We ran PBEsol ΔSCF on r2SCAN+rVV10 geometries on a C atom (in C7H6O; bonded to H and 2 C; one of 5 alike) of reacted benzaldehyde (inserted into a surface Si-O bond) on amorphous SiO2 with 4.1 OH per nm² (coverage 0.69 per nm²) (remark: not checked against measurements; one small patch, and a learned potential made the glass; the surface is metastable, as it has a lower form; other products may be lower) and found that its core-level C 1s binding-energy shift (relative to C bonded to H and 2 C in gaseous benzaldehyde, 1.39 and 1.39 Å from its heavy neighbours) is -0.65 eV.